Calculated properties

1. the gas-phase dissociation SiF2ClI → SiFClI + F: r2SCAN-D4//ωB97X-D3(BJ) (remark: not checked against measurements) bond dissociation energy at 0 K 6.43 eV
2. gas-phase reaction Mo(EtCp)2H2 + H2 → Mo(EtCp)H3 + EtCpH: CCSD(T)//PBE0-D3(BJ) (remark: not checked against measurements; the saddle lies below the separated products; the products need a change of spin; oxidative addition wasn't searched) activation enthalpy at 298 K (one step, from separated reactants) 293.5 kJ/mol